DFT results

Q: What does DFT-r2SCAN give for a zinc dopant on a mercury site in mercury difluoride (HgF2) (Fm-3m, cubic) (1 in 16)?
A: The lattice parameter a is 5.537 angstrom, the average distance from the dopant site to its 8 nearest neighbors is 2.313 angstrom and the relative change in volume per atom is -0.528 %.

Q: What does DFT-r2SCAN give for TaMo7N8 (Cm, monoclinic)?
A: The lattice parameter a is 10.06 angstrom, the b is 5.751 angstrom and the unit-cell edge length c is 5.629 angstrom.

Q: What does DFT-r2SCAN give for a platinum dopant on a silver site (site 6 of 6) in Ag2Cu (P3m1, trigonal) (1 in 24)?
A: The lattice parameter a is 2.825 angstrom, the unit-cell edge length c is 20.08 angstrom, the average distance from the dopant site to its 12 nearest neighbors is 2.787 angstrom and the relative change in volume per atom is -0.402 %.

Task: estimate the DFT-r2SCAN result for an arsenic dopant on a tellurium site (next to 2 Cd and 2 Hg) in Cd4HgS3Te2 (Cm, monoclinic) (1 in 6).
Answer: lattice parameter a 14.42 angstrom, b 4.242 angstrom, unit-cell edge length c 10.65 angstrom, average distance from the dopant site to its 4 nearest neighbors 2.592 angstrom and relative change in volume per atom -1.643 %

Q: What does r²SCAN+rVV10 give for a copper dopant on an antimony site in rhombohedral diantimony tritelluride (R-3m, rhombohedral) (25% Cu)?
A: The lattice parameter a is 4.165 angstrom, the unit-cell edge length c is 29.39 angstrom, the average distance from the dopant site to its 6 nearest neighbors is 2.798 angstrom and the relative change in volume per atom is -10.28 %.

Task: estimate the DFT-r2SCAN result for a fluorine dopant on a nitrogen site (site 2 of 3) in Nb3CN2 (P-6m2, hexagonal) (1 in 16).
Answer: lattice parameter a 2.987 angstrom, unit-cell edge length c 17.29 angstrom, average distance from the dopant site to its 6 nearest neighbors 2.327 angstrom and relative change in volume per atom 0.644 %

Task: estimate the DFT-PBEsol result for Ba2TiNbO6 (Fm-3m).
Answer: lattice parameter a 8.046 angstrom

Q: What does DFT-r2SCAN give for Ta substituting for Zr in Sc2ZrAl6 (P6/mmm) (1 in 6)?
A: The lattice parameter a is 7.681 angstrom, the unit-cell edge length c is 3.164 angstrom, the average distance from the dopant site to its 14 nearest neighbors is 2.993 angstrom and the relative change in volume per atom is -0.771 %.